compound & symmetry & case & theory & remark & result \\
\hline
diffusion of the Al vacancy along the coincidence interface of NiAl(110) with Ta-terminated WC-type TaN(0001) & - & near-coincidence 13:20 cell, rotated through 16.1°, TaN layer under 1.5% and -0.6% in-plane strain & RPBE & the same calculation in r2SCAN missed its lab check; an idealized interface; may depend on the cell's width & migration barrier along [001] 2.15 eV; migration barrier along [1$\bar{1}$0] 2.15 eV; migration barrier along the easiest direction, referenced to bulk 0.50 eV; migration barrier in the easiest direction minus the bulk's, plus the segregation energy -0.64 eV \\
trigonal Al$_{3}$Pt$_{2}$ & P$\bar{3}$m1 & Pt interstitial & RPBE & the same calculation in r2SCAN missed its lab check on diffusion in compounds; a lower path may exist & migration energy along the c axis 2.87 eV; activation energy for diffusion along c (formation + migration), stoichiometric crystal at 300 °C 4.24 eV \\